LDA predicts that SrHfO3 (perovskite, 8 f.u.) with La-for-Sr substitution (×2) and Sr vacancy (×1) (lowest-energy ordering sampled, stress-free Pm structure, pseudocubic axes labeled so that a ≤ b ≤ c) (remark: not checked against measurements) has a lattice parameter a of 4.019 Å, a unit-cell dimension b of 4.020 Å, a c of 4.049 Å, a formula unit volume V_fu of 65.42 Å3, a mean octahedron–anion–octahedron bond angle of 155.4 deg and a maximum lattice angle deviation from 90° of 0.5 deg.
ωB97M-V//r²SCAN+rVV10 gives SiMe2(NMe2)2 adsorbed on a free monolayer of WSe2 (coverage 0.66 × 10¹⁴ cm⁻², molecular state) (remark: not checked against measurements) an adsorption energy, negative when adsorption is favourable of -0.65 eV.
scalar-relativistic Hartree-Fock gives an isolated pair of neutral Ne and Sb atoms (lowest electronic state found, classical scattering by the repulsive part of the potential, by centre-of-mass energy) (remark: not checked against measurements) a transport cross-section σ_tr at E = 100 eV of 3.48 Å², a transport cross-section σ_tr at E = 300 eV of 2.11 Å², a transport cross-section σ_tr at E = 1000 eV of 1.02 Å² and a transport cross-section σ_tr at E = 3000 eV of 0.479 Å².
r²SCAN+rVV10 predicts that one CH4 molecule in non-crystalline silicon oxycarbide containing 9 atom % C but no H (simulation cell Si42C10O64) (static geometry at the minimum-energy site of one simulation cell, centre 3.15 Å from the closest atom of the guest-free glass, closest contact H···O = 2.77 Å) (remark: the glass is a bond-switching model) has a guest harm. vib. freq. (13th highest, glass fixed) of 100 1/cm.
r2SCAN predicts that wurtzite AlN with B on 4.17% of the cation sites ((0001) film at -3% biaxial strain, one quasi-random Al46B2N48 cell) (remark: the same calculation in r2SCAN+rVV10 missed its lab check) has a thickness coupling coefficient kt² of 2.0 %.
detailed balance with unit sticking on optB88-vdW//rev-vdW-DF2 gives the TiF4 adsorbate on a Si/Ti-terminated (131) slab of C54-type TiSi2 (bulk axes a < b < c) (remark: the same calculation in rev-vdW-DF2 missed its lab check on binding energies; some starts fell apart, so it may be short-lived) a log10 k_des (s⁻¹) at 200 °C of -11.2, a log10 k_des (s⁻¹) at 300 °C of -6.4 and a log10 k_des (s⁻¹) at 400 °C of -3.1.
RPBE + transition-state theory with r²SCAN vibrations gives the Al adatom on Al/Ni-terminated CsCl-type NiAl(110) (ideal cut) (remark: the same calculation in r2SCAN missed its lab check on pure metals' adatoms) a log10 of the [001]-direction defect diffusion coefficient in cm²/s at 300 °C of -4.4, a log10 of the surface mass-transport diffusivity δD (cm³/s) at 100 °C along [001], stoichiometric crystal of -28.5, a log10 of the surface mass-transport diffusivity δD (cm³/s) at 300 °C along [001], stoichiometric crystal of -21.6 and a log10 of the surface mass-transport diffusivity δD (cm³/s) at 400 °C along [001], stoichiometric crystal of -19.7.
ωB97M-V//ωB97X-D3(BJ) gives the gas-phase reaction CH3CH2OH + cyclo[OSiH2OSiH2OSiH2OSiH2] → CH3CH2OSiH2OSiH2OSiH2OSiH2OH (second reactant: a molecular model of a siloxane ring of four Si; surface modeled: silica) an Eckart tunnelling factor κ at 100 °C for the highest TS of 1.5, an Eckart tunnelling factor κ at 200 °C for the highest TS of 1.3, an Eckart tunnelling factor κ at 300 °C for the highest TS of 1.2 and an Eckart tunnelling factor κ at 400 °C for the highest TS of 1.1.